LC-ωPBE-D3(BJ)/SMD//B3LYP-D4 predicts that the cleavage of the Si-N bond in SiF3-N(SiH3)2 (Si3N4 cluster model) by aqueous F⁻ in the presence of NH4⁺ (3 further explicit waters, etchant at 1 mol/L, its parts already together, associative path) (remark: this method missed its lab check; the change with temperature is unreliable; ωB97M-V's Si-N barriers are far below those from measured etch rates) has a log10 of the per-bond transition state theory rate in s⁻¹ at 80 °C with 1 M preformed etchant complex of 6.2. harmonic transition-state theory on RPBE//rev-vdW-DF2 predicts that the reaction Ti(NH3)Cl2* → TiCl2* + NH3* on N/Ti-terminated TiN(100) has a log10 of the rate constant of the forward reaction in s⁻¹ at 200 °C of 8.2, a log10 of the rate constant of the forward reaction in s⁻¹ at 300 °C of 8.9, a log10 of the rate constant of the forward reaction in s⁻¹ at 400 °C of 9.5 and a log10 of the site-normalized backward rate constant in s⁻¹ at unit coverages, 300 °C of 10.1. PBE0-D3(BJ) predicts that the gas-phase reaction Ga(triaz) → Ga + triaz (triaz: 1,3-diisopropyltriazenido) (remark: not checked against measurements) has a bond dissociation enthalpy at 298 K of 318.4 kJ mol⁻¹ and a ΔS(298 K, 1 bar) for the reaction of 132 J/(mol K). optB88-vdW//rev-vdW-DF2 gives the dissociation of adsorbed SiCl3OCH3 into adsorbed CH3O and SiCl3 on the Si-terminated NbSi2(10-12) surface (remark: not checked against measurements) a ΔEr (each adsorbed species calculated separately) of -0.76 eV. ωB97M-V//ωB97X-D3(BJ) gives gaseous ZrCp2 (name: bis(cyclopentadienyl)zirconium) a Zr 4d character of the orbital vacated on vertical ionization of 78 %, a C 2p character of the orbital vacated on vertical ionization of 19 % and an RMS radius of the vertically ionized orbital of 1.8 angstrom. r2SCAN+rVV10 predicts that an antiparallel bilayer of SnS2 with its upper layer shifted 1/6 of the cell's long diagonal from AbC CbA stacking (under a vertical pressure of 2 GPa, sites lettered from the bottom, anions in capitals, AbC AcB is at 1/3) (remark: not checked against measurements) has an enthalpy difference ΔH with respect to the AbC AcB stacking order of 105.73 meV per unit cell, a vdW gap d_vdW (atomic plane to atomic plane) of 3.174 angstrom and a potential step (top vacuum minus bottom vacuum) of 4.9 mV. r2SCAN+rVV10 gives a single Mo adatom on free-standing pristine monolayer h-BN under 4% biaxial tensile strain (where it lands, in a periodic sheet of 72 atoms) a top filled electronic level, measured from the vacuum level on the side where the atom sits of -4.26 eV and a LUMO energy relative to the vacuum level on the atom's side of -1.53 eV. r2SCAN+rVV10 gives the reaction O-H* + Ru(tmm)(CO)3 → O-Ru(CO)3(tmm·H)* (Ru(tmm)(CO)3 = tricarbonyl(trimethylenemethane)ruthenium) at a full inhibitor layer of aniline (bound by aniline + OH* → C6H6N* + H2O; 2.7 per nm²), less one molecule per cell, on amorphous TiO2 with 4.1 OH/nm² (1.46 nm² cell) (remark: an unconfirmed saddle; one patch of a glass that a learned potential made) a transition-state Bader charge of the reacting O atom of -1.19 e, a transition-state Bader charge of the reacting H atom of 0.29 e, a transition-state Bader charge of the reacting Ru atom of 0.95 e and a transition-state Bader charge of the reacting C atom of -0.23 e. DFT-r2SCAN predicts that molecular O2 at an interstitial site in a-In-Zn-O (In:Zn atomic ratio 5:1) (charge -1, as a superoxide ion, with O bonded to In at 2.40 Å, In at 2.47 Å, and O bonded to In at 2.39 Å) (remark: a learned potential made the glass) has a d(O–O) of 1.326 angstrom, a maximum harmonic wavenumber ν̃_max of the defect atoms, host held fixed of 1158 cm-1 and a mean atoms-in-molecules (AIM) charge of that oxygen of -0.43 e. LAK predicts that LuNiC2 (No. 38) (r2SCAN structure, axes a < b < c) (remark: the lattice has imaginary phonons at 295 K in one or more functionals) has a specific Sharvin conductance, (111) plane of 0.432 ×10¹⁵ S/m². RPBE + a wind-force scattering model gives the exchange of a host Si atom with a neighboring Si vacancy in TiSi2 (No. 63) (3.15 Å jump with fractional vector 0, -0.19, 0.5, from the 4c Si site whose nearest neighbor is Si at 2.38 Å to the 4c Si site whose nearest neighbor is Si at 2.51 Å) (remark: the same calculation in r2SCAN missed its lab check; the scattering model may not suit this case; the calculated sign isn't robust; its sign is often wrong in transition metals) an electromigration wind-force coefficient K, Z*_wind × ρ, with j parallel to the jump vector (negative = force in the direction of electron flow) of -1 micro-ohm cm. optB88-vdW//rev-vdW-DF2 predicts that the reaction Rh(EtCp)(cod)* + H* → Rh(cod)* + EtCpH* on Rh(111) (EtCpH: 1-ethylcyclopentadiene, cod: 1,5-cyclooctadiene) (remark: this method puts whole depositions too far uphill) has a ΔEr (each adsorbed species calculated separately) of -1.55 eV. rev-vdW-DF2 gives CH3NH2 adsorbed on the Si-terminated TaSi2(10-12) surface (remark: this method missed its lab check on binding energies) a Gibbs adsorption energy within the harmonic approximation at 200 °C and 10 Pa of 0.25 eV, a Gibbs adsorption energy within the harmonic approximation at 300 °C and 10 Pa of 0.50 eV and a Gibbs adsorption energy within the harmonic approximation at 400 °C and 10 Pa of 0.75 eV. r2SCAN-D4//PBE0-D3(BJ) predicts that the gas-phase reaction [Lu(OH)3]2 → 2 Lu(OH)3 (remark: not checked against measurements) has a dissociation enthalpy (T = 298 K) of 296.2 kJ mol⁻¹. r2SCAN ΔSCF predicts that the H–Sn complex (H_i–Sn_Si) in α-quartz SiO2 (No. 154) (charge -1, atom: O with 1 Si at 1.58 Å and 1 Sn at 2.08 Å, 1.7 Å from the defect) (remark: such values missed their lab check) has a ΔBE(O 1s) vs. defect-free bulk of -3.13 eV, an initial-state O 1s binding-energy shift with respect to the pristine crystal of -2.34 eV and a final-state contribution to the O 1s core-level shift relative to the perfect crystal of -0.79 eV. CCSD(T)//ωB97X-D3(BJ) gives gaseous HfEt(NMe2) (name: (dimethylamido)(ethyl)hafnium) (remark: not checked against measurements; the spin-orbit correction may lower a closed shell slightly too much; more diffuse functions might bind the anion more) an adiabatic electron affinity (AEA) of 0.15 eV. RPBE//rev-vdW-DF2 predicts that the reaction AlI* → Al* + I* on the Al/Co-terminated CoAl(110) surface (remark: an earlier saddle may be higher) has an activation energy (Ea) relative to the adsorbed reactant state of 0.79 eV and an energy of the activated complex relative to the reactant in the gas phase of -1.87 eV. transition-state theory on PBEsol with r2SCAN+rVV10's prefactor gives an isolated Mo adatom on Mo(110) biaxially stretched by 1.5% (remark: not checked against measurements) a jump rate per path along the easiest diffusion direction at 25 °C of 120 s⁻¹, a jump rate per path along the easiest diffusion direction at 100 °C of 14000 s⁻¹, a jump rate per path along the easiest diffusion direction at 250 °C of 2.9e+06 s⁻¹ and a jump rate per path along the easiest diffusion direction at 400 °C of 5.7e+07 s⁻¹. DFT-HSE06 predicts that ZrO2 (polar orthorhombic, No. 29) doped with La on 3.12% of cation sites and Cl on 1.56% of anion sites (stress-free, one quasi-random Zr31LaO63Cl cell) has an average clamped static dielectric constant of 25.6, an εa at fixed strain (static, long axis) of 21.6, a clamped static relative permittivity along b of 27.8 and a static dielectric constant parallel to the polarization axis c at constant strain of 27.3. DFT-r2SCAN predicts that Al-doped 3C-SiC (F-43m) with 3.12% of the C sites substituted (1.5×10²¹ cm⁻³) (periodic array of neutral dopants, at the undoped r2SCAN lattice, no spin-orbit coupling) (remark: not checked against measurements) has a total moment μ_tot per dopant of 1 Bohr magnetons, a local magnetic moment of Al of 0.14 Bohr magnetons and a spin moment on the atoms adjacent to Al of 0.19 Bohr magnetons. DFT-r2SCAN gives wz-Al0.83Sc0.17N with a cation-site Lu concentration of 12.5% (stress-free, one quasi-random Al34Sc8Lu6N48 cell, single domain) (remark: not checked against measurements) an elastic stiffness constant C11 of 305 GPa, an elastic stiffness constant C12 of 146 GPa, an elastic stiffness constant C13 of 127 GPa, an elastic stiffness constant C33 of 232 GPa and an elastic stiffness constant C44 of 101 GPa. DFT-HSE06 gives a Si dangling bond (backed by three Si, a model of the Pb1 centre) near the interface of interface between SiO2 and Si(001) in model 4 (0.8 Å into the Si from interface 2) (remark: one site in one model; this method failed its lab check) a thermodynamic transition level ε(0/-1) relative to the Si valence band maximum of 1.02 eV, a separation of the Si conduction-band bottom from the 0/-1 charge-state transition level, E_CBM − ε of 0.10 eV, an E(0/-1) − EV, with EV of amorphous SiO2 of 4.96 eV and an energy from the 0/-1 transition level up to the amorphous SiO2 CBM of 2.51 eV. DFT-r2SCAN predicts that an O atom (bonded to 2 In and 1 Ga; 3.34 Å from the defect) at an O vacancy holding one H (charge -1; as H on metal; the missing O was bonded to 3 In and 1 Ga; nearest metals Ga at 1.5 Å, Zn at 1.9 Å, Ga at 2.2 Å, Zn at 3.2 Å and Ga at 3.3 Å) in amorphous InGaZnO4 (remark: not checked against measurements; a learned potential made the glass; metals trap two of the electrons, and in HSE06 such forms are almost never as stable as charge +1; without the cell's charged background, about 0.2 eV higher per unit of positive charge; with the core hole its sign may differ) has an initial-state O 1s binding energy relative to the average for oxygen in the defect-free film of -0.01 eV and an O 1s binding energy shift in the initial-state approximation, relative to the same atom without the defect of -0.18 eV. DFT-HSE06 predicts that LaCuAl3 (I4mm) (r2SCAN structure) has a Fermi velocity averaged over the Fermi surface of 8.88 ×10⁵ m/s. r2SCAN+rVV10//rev-vdW-DF2 predicts that cyclo[CH(SiCl)CHCHCHCH] on Ru/Si-terminated CsCl-type RuSi(110) (remark: the same calculation in rev-vdW-DF2 missed its lab check) has a formation energy w.r.t. HCl(g) + SiH4(g) + CH4(g) + H2(g) of 3.75 eV. r2SCAN+rVV10 gives Pca2₁ Hf0.5Zr0.5O2 with 12.5% Ce on the cation sites ((001) film at 0% biaxial strain, one quasi-random Hf14Zr14Ce4O64 cell, single domain, axis 1 the long one and 3 along the polarization as counted from fluorite) a clamped-ion piezoelectric constant e33 of 0.64 C m⁻², an internal-strain part of the piezoelectric stress constant e33 of -2.27 C m⁻² and a frozen-ion elastic constant C33 of 424 GPa. HSE06+rVV10 on r2SCAN+rVV10 geometries predicts that one Hf atom on free-standing graphene with a Stone-Wales defect (remark: the same calculation in r2SCAN+rVV10 missed its lab check) has a binding energy at the global-minimum site with respect to the free atom, positive if bound of 3.76 eV, an energy of the transition state for crossing the sheet, with the free atom as zero of 0.00 eV, a most favourable site energy, adatom on the perfect sheet taken as zero of -2.13 eV and an ETS for penetration vs. adatom on the pristine sheet of 1.62 eV. r2SCAN-D4//ωB97X-D3(BJ) gives gaseous RuMeCl2 (name: dichloro(methyl)ruthenium) (remark: not checked against measurements) a vertical ionisation energy (VIE) of 8.89 eV, a vertical electron affinity of 2.19 eV, an adiabatic electron affinity (AEA) of 2.32 eV and an anion vertical detachment energy of 2.45 eV. DFT-HSE06 predicts that C incorporated on the O sublattice in β-Ga2O3 (No. 12) (on the O site with 3 Ga neighbours at a mean 1.91 Å, net spin 1 μB at charge +3 and 0 μB at charge +2, in a metastable form at charge +3) (remark: it has rearranged away from the named sites; one charge is never the lowest (negative U); such values missed their lab check) has a lattice relaxation energy in charge state +3, starting from the relaxed structure of charge state +2 of 1.30 eV, an electron–phonon coupling strength (Huang–Rhys factor) in charge state +3, from the geometry of charge state +2 of 37, an effective phonon energy at charge +3, +3/+2 configuration coordinate of 30 meV, a lattice relaxation energy in charge state +2, starting from the relaxed structure of charge state +3 of 1.47 eV, an electron–phonon coupling strength (Huang–Rhys factor) in charge state +2, from the geometry of charge state +3 of 36 and an effective phonon energy at charge +2, +3/+2 configuration coordinate of 37 meV. r2SCAN+rVV10 predicts that C2H6 on fluorinated wurtzite ZnO(10-10), surface F density 11.9 × 10¹⁴ cm⁻² (coverage 0.75 per nm², intact) (remark: not checked against measurements; the surface is metastable, as it has a lower form) has an electronic adsorption energy ΔE_ads, exothermic negative of -0.30 eV. rev-vdW-DF2//r2SCAN+rVV10 predicts that the vacancy left by removing a top Ga atom (originally bonded to 6 F) and 3 F on GaF3(01-12) surface at a six-coordinate site (2.01 nm² cell) (remark: not checked against measurements) has a change in energy once the other metal atoms can change sites of -0.96 eV. scalar-relativistic LDA predicts that an isolated system of one neutral boron atom and one neutral silver atom (lowest electronic state found, relative to the separate atoms) (remark: not checked against measurements) has an interaction energy ΔE_int at 0.125 Å of 10709.2 eV, an interaction energy ΔE_int at 0.15 Å of 7775.0 eV, an interaction energy ΔE_int at 0.2 Å of 4598.5 eV, an interaction energy ΔE_int at 0.25 Å of 2918.2 eV, an interaction energy ΔE_int at 0.3 Å of 1917.1 eV and an interaction energy ΔE_int at 0.35 Å of 1303.9 eV.